Calculated properties

Task: estimate the r2SCAN+rVV10 result for Ga/F co-substituted polar orthorhombic Hf0.5Zr0.5O2, Ga at 6.25% of the cation sublattice and F at 3.12% of the anion sublattice (stress-free, one quasi-random Hf15Zr15Ga2O62F2 cell, uniform polarization reversal with oxygen crossing the cation planes, through Pbcm).
Answer: mean anion displacement relative to the cations 0.752 Å and average dynamical charge per anion along the switching path -1.96 e

Q: What does r2SCAN+rVV10 give for Hf0.5Zr0.5O2:La (Pca2₁, 6.25% cation-site substitution, 1.56% of O sites vacant for charge balance) ((111) film at -1% biaxial strain, one quasi-random Hf15Zr15La2O63 cell, uniform polarization reversal with oxygen crossing the cation planes, through Pbcm)?
A: The mean anion displacement relative to the cations is 0.676 Å and the average dynamical charge per anion along the switching path is -2.03 e.

Task: estimate the r2SCAN+rVV10 result for the polar Pca2₁ phase of Hf0.5Zr0.5O2 with 6.25 cat.% Ti ((111) film at +2% biaxial strain, one quasi-random Hf15Zr15Ti2O64 cell, uniform polarization reversal with oxygen crossing the cation planes, through Pbcm).
Answer: mean anion displacement relative to the cations 0.771 Å and average dynamical charge per anion along the switching path -2.04 e

Task: estimate the r2SCAN+rVV10 result for ZrO2:Sc (Pca2₁, 6.25% cation-site substitution, 1.56% of O sites vacant for charge balance) ((111) film at -3% biaxial strain, one quasi-random Zr30Sc2O63 cell, uniform polarization reversal with the polar and spacer layers swapping roles).
Answer: mean anion displacement relative to the cations 0.591 Å and average dynamical charge per anion along the switching path -1.98 e

Q: What does r2SCAN+rVV10 give for w-AlN:Lu with Lu at 4.17% of cation sites (stress-free, one quasi-random Al46Lu2N48 cell, uniform polarization reversal through the layered hexagonal structure)?
A: The mean anion displacement relative to the cations is 1.174 Å and the average dynamical charge per anion along the switching path is -2.97 e.

Q: What does r2SCAN+rVV10 give for polar orthorhombic (Pca21) ZrO2 ((001) film at -1% biaxial strain, uniform polarization reversal with oxygen crossing the cation planes, through Pbcm)?
A: The mean anion displacement relative to the cations is 0.685 Å and the average dynamical charge per anion along the switching path is -1.99 e.

Q: What does r2SCAN+rVV10 give for orthorhombic Pca2_1 HfO2 with Y and Gd on 3.12% and 3.12% of the cation sites and compensating V_O on 1.56% of the O sites (stress-free, one quasi-random Hf30YGdO63 cell, uniform polarization reversal through the tetragonal structure) (remark: the tetragonal structure is distorted)?
A: The mean anion displacement relative to the cations is 0.537 Å and the average dynamical charge per anion along the switching path is -1.95 e.

Q: What does r2SCAN+rVV10 give for ZrO2:Sr (Pca2₁, 3.12% cation-site substitution, 1.56% of O sites vacant for charge balance) ((001) film at 0% biaxial strain, one quasi-random Zr31SrO63 cell, uniform polarization reversal with oxygen crossing the cation planes, through Pbcm)?
A: The mean anion displacement relative to the cations is 0.693 Å and the average dynamical charge per anion along the switching path is -2.01 e.

Q: What does r2SCAN+rVV10 give for Zn-Nb co-doped wurtzite GaN with 16.7% Zn and 8.33% Nb on the cation sites (stress-free, one quasi-random Ga36Zn8Nb4N48 cell, uniform polarization reversal through the layered hexagonal structure)?
A: The mean anion displacement relative to the cations is 1.276 Å and the average dynamical charge per anion along the switching path is -2.99 e.

Task: estimate the r2SCAN+rVV10 result for Al/F co-substituted polar orthorhombic HfO2, Al at 6.25% of the cation sublattice and F at 3.12% of the anion sublattice (stress-free, one quasi-random Hf30Al2O62F2 cell, uniform polarization reversal with oxygen crossing the cation planes, through Pbcm).
Answer: mean anion displacement relative to the cations 0.752 Å and average dynamical charge per anion along the switching path -1.97 e

Task: estimate the r2SCAN+rVV10 result for Ca-Ta co-doped wurtzite GaN with 16.7% Ca and 8.33% Ta on the cation sites (stress-free, one quasi-random Ga36Ca8Ta4N48 cell, uniform polarization reversal through the layered hexagonal structure).
Answer: mean anion displacement relative to the cations 1.258 Å and average dynamical charge per anion along the switching path -3.04 e

Task: estimate the r2SCAN+rVV10 result for w-Al0.67Sc0.33N:In with In at 2.08% of cation sites (stress-free, one quasi-random Al31Sc16InN48 cell, uniform polarization reversal through the layered hexagonal structure).
Answer: mean anion displacement relative to the cations 1.063 Å and average dynamical charge per anion along the switching path -3.02 e

Q: What does r2SCAN+rVV10 give for polar orthorhombic (Pca21) HfO2 ((111) film at +3% biaxial strain, uniform polarization reversal with the polar and spacer layers swapping roles)?
A: The mean anion displacement relative to the cations is 0.494 Å and the average dynamical charge per anion along the switching path is -1.92 e.

Q: What does r2SCAN+rVV10 give for HfO2:Al (Pca2₁, 6.25% cation-site substitution, 1.56% of O sites vacant for charge balance) ((001) film at -1% biaxial strain, one quasi-random Hf30Al2O63 cell, uniform polarization reversal with oxygen crossing the cation planes, through Pbcm)?
A: The mean anion displacement relative to the cations is 0.730 Å and the average dynamical charge per anion along the switching path is -2.00 e.

Q: What does r2SCAN+rVV10 give for Zn-V co-doped wurtzite AlN with 33.3% Zn and 16.7% V on the cation sites (stress-free, one quasi-random Al24Zn16V8N48 cell, uniform polarization reversal through the layered hexagonal structure)?
A: The mean anion displacement relative to the cations is 1.205 Å and the average dynamical charge per anion along the switching path is -3.04 e.

Q: What does r2SCAN+rVV10 give for polar orthorhombic (Pca21) ZrO2 with Yb on 6.25% of the cation sites and compensating vacancies on 1.56% of the O sites (stress-free, one quasi-random Zr30Yb2O63 cell, uniform polarization reversal with oxygen crossing the cation planes, through Pbcm)?
A: The mean anion displacement relative to the cations is 0.717 Å and the average dynamical charge per anion along the switching path is -2.01 e.

Q: What does r2SCAN+rVV10 give for Nb/N co-substituted polar orthorhombic ZrO2, Nb at 3.12% of the cation sublattice and N at 1.56% of the anion sublattice (stress-free, one quasi-random Zr31NbO63N cell, uniform polarization reversal with oxygen crossing the cation planes, through Pbcm)?
A: The mean anion displacement relative to the cations is 0.691 Å and the average dynamical charge per anion along the switching path is -2.02 e.

Task: estimate the r2SCAN+rVV10 result for HfO2 (polar orthorhombic, No. 29) doped with In and Nb on 3.12% and 3.12% of the cation sites respectively (stress-free, one quasi-random Hf30InNbO64 cell, uniform polarization reversal through the tetragonal structure).
Answer: mean anion displacement relative to the cations 0.570 Å and average dynamical charge per anion along the switching path -1.95 e

Task: estimate the r2SCAN+rVV10 result for ZrO2:Mg (Pca2₁, 3.12% cation-site substitution, 1.56% of O sites vacant for charge balance) ((001) film at +3% biaxial strain, one quasi-random Zr31MgO63 cell, uniform polarization reversal with oxygen crossing the cation planes, through Pbcm).
Answer: mean anion displacement relative to the cations 0.783 Å and average dynamical charge per anion along the switching path -2.07 e

Task: estimate the r2SCAN+rVV10 result for ZrO2:Y (Pca2₁, 6.25% cation-site substitution, 1.56% of O sites vacant for charge balance) ((001) film at +2% biaxial strain, one quasi-random Zr30Y2O63 cell, uniform polarization reversal with oxygen crossing the cation planes, through Pbcm).
Answer: mean anion displacement relative to the cations 0.750 Å and average dynamical charge per anion along the switching path -2.07 e

Q: What does r2SCAN+rVV10 give for Hf0.5Zr0.5O2:Gd (Pca2₁, 6.25% cation-site substitution, 1.56% of O sites vacant for charge balance) ((001) film at -1% biaxial strain, one quasi-random Hf15Zr15Gd2O63 cell, uniform polarization reversal through the tetragonal structure)?
A: The mean anion displacement relative to the cations is 0.545 Å and the average dynamical charge per anion along the switching path is -2.00 e.

Q: What does r2SCAN+rVV10 give for HfO2 (polar orthorhombic, No. 29) doped with La and Ta on 12.5% and 12.5% of the cation sites respectively (stress-free, one quasi-random Hf24La4Ta4O64 cell, uniform polarization reversal through the tetragonal structure) (remark: the polar phase is strongly distorted; the tetragonal structure is no minimum here, so the path may pass by others)?
A: The mean anion displacement relative to the cations is 0.457 Å and the average dynamical charge per anion along the switching path is -1.96 e.

Q: What does r2SCAN+rVV10 give for polar orthorhombic (Pca21) ZrO2 with Ce on 6.25% of the cation sites ((001) film at -2% biaxial strain, one quasi-random Zr30Ce2O64 cell, uniform polarization reversal with the polar and spacer layers swapping roles)?
A: The mean anion displacement relative to the cations is 0.587 Å and the average dynamical charge per anion along the switching path is -2.04 e.

Q: What does r2SCAN+rVV10 give for ZrO2 (polar orthorhombic, No. 29) doped with Y and Nb on 6.25% and 6.25% of the cation sites respectively ((001) film at 0% biaxial strain, one quasi-random Zr28Y2Nb2O64 cell, uniform polarization reversal through the tetragonal structure)?
A: The mean anion displacement relative to the cations is 0.568 Å and the average dynamical charge per anion along the switching path is -1.98 e.